Simulation summary

clean aluminum (111) surface, ordered monolayer of the alcohol C4H10O (R-OH → RO* + ½ H2, R = butyl), packing density 4.84 molecules/nm², 1 per supercell by rev-vdW-DF2 (remark: not checked against measurements) => work function Φ of the uncoated substrate 4.29 eV
bare RuO₂(110) surface, ordered monolayer of the thiol C18H38S (R-SH → RS* + H*, R = octadecyl, H* on a surface anion), packing density 5.1 molecules/nm², 2 per supercell by r²SCAN+rVV10 on rev-vdW-DF2 geometries (remark: not checked against measurements; r2SCAN+rVV10's magnetism here may be an artefact) => work function Φ of the uncoated substrate 5.61 eV
clean iridium (111) surface, ordered monolayer of the thiol C11H25NS (R-SH → RS* + ½ H2, R = 11-aminoundecyl), packing density 3.93 molecules/nm², 1 per supercell by optB88-vdW on rev-vdW-DF2 geometries (remark: not checked against measurements; noisy by about 0.05 eV) => work function Φ of the uncoated substrate 5.76 eV
clean tantalum (110) surface, ordered monolayer of the carboxylic acid C13H23F3O2 (R-COOH → RCOO* + ½ H2, R = 12,12,12-trifluorododecyl), packing density 3.72 molecules/nm², 2 per supercell by r²SCAN+rVV10 on rev-vdW-DF2 geometries (remark: not checked against measurements) => work function Φ of the uncoated substrate 5.01 eV
clean rhodium (111) surface, ordered monolayer of the thiol C12H23F3S (R-SH → RS* + ½ H2, R = 12,12,12-trifluorododecyl), packing density 4.6 molecules/nm², 2 per supercell by optB88-vdW on rev-vdW-DF2 geometries (remark: not checked against measurements; noisy by about 0.05 eV) => work function Φ of the uncoated substrate 5.47 eV
bare WC(0001), ending in W, ordered monolayer of the thiol C6H6S (R-SH → RS* + ½ H2, R = phenyl), 3.9 molecules per nm², 2 per cell by r²SCAN+rVV10 on rev-vdW-DF2 geometries (remark: not checked against measurements) => work function Φ of the uncoated substrate 5.15 eV